Calculated properties

Q: What does HSE06 hybrid DFT give for a neutral platinum monovacancy (V_Pt) in PtNiPb₂O₆ (R3, no. 146) (40-atom host supercell) (remark: not the ground state)?
A: The density of states within about 0.4 eV of the Fermi energy is 0.203 states/eV per atom, the DOS spin polarization near EF is 4.30 %, the net spin magnetic moment per cell is 8.439 Bohr magnetons and the largest atomic spin magnetic moment is 1.760 Bohr magnetons.

Q: What does r2SCAN+D3(BJ) give for Pd₇InSb₂As₂ (C2/m, no. 12)?
A: The density of states within about 0.4 eV of the Fermi energy is 0.328 states/eV per atom.

Q: What does AM05 give for Sr₂CuO₃ (distrontium cuprate) (Immm, no. 71)?
A: The density of states within about 0.4 eV of the Fermi energy is 0.136 states/eV per atom.

Q: What does HSE06 hybrid DFT give for a neutral Pt vacancy (next to 4 Ag and 8 Pt) in Pt6AgSn (P4/mmm) (32-atom cell)?
A: The density of states within about 0.4 eV of the Fermi energy is 0.647 states/eV per atom.

Task: estimate the r2SCAN meta-GGA result for a neutral carbon monovacancy (V_C) in TiMnGaC (P6̄m2, no. 187) (32-atom host supercell).
Answer: density of states within about 0.4 eV of the Fermi energy 0.584 states/eV per atom, DOS spin polarization near EF -0.92 %, net spin magnetic moment per cell 18.68 Bohr magnetons and largest atomic spin magnetic moment 2.951 Bohr magnetons

Task: estimate the GGA-PBEsol result for body-centered cubic lithium.
Answer: density of states within about 0.4 eV of the Fermi energy 0.477 states/eV per atom

Q: What does r2SCAN+rVV10 give for Pd₃AuTe₈ (C2/m, no. 12)?
A: The density of states within about 0.4 eV of the Fermi energy is 0.484 states/eV per atom.

Task: estimate the HSE06 hybrid DFT result for Nb₂MoSi₂ (P4/mbm, no. 127).
Answer: density of states within about 0.4 eV of the Fermi energy 0.474 states/eV per atom

Q: What does HSE06 hybrid DFT give for a neutral aluminum monovacancy (V_Al) (next to 6 Al, 6 Cu and 2 Ni) in NiCu₅Al₆ (Cmmm, no. 65) (36-atom host supercell)?
A: The density of states within about 0.4 eV of the Fermi energy is 0.171 states/eV per atom.

Task: estimate the optPBE-vdW result for neutral carbon at an interstitial site (Cᵢ) in filled skutterudite NdFe₄P₁₂ (34-atom host supercell) (remark: doubtful).
Answer: density of states within about 0.4 eV of the Fermi energy 0.222 states/eV per atom, net spin magnetic moment per cell 0.001 Bohr magnetons and largest atomic spin magnetic moment 2.929 Bohr magnetons

Task: estimate the DFT-LDA result for Yb2GdIn3 (P-3m1).
Answer: density of states within about 0.4 eV of the Fermi energy 3.927 states/eV per atom, DOS spin polarization near EF -16.84 % and largest atomic spin magnetic moment 6.941 Bohr magnetons

Q: What does HSEsol give for a mercury-for-zinc substitution (Hg_Zn) in CaZnF₅ (C2/c, no. 15) (1 of 4 replaced)?
A: The density of states within about 0.4 eV of the Fermi energy is 0.218 states/eV per atom.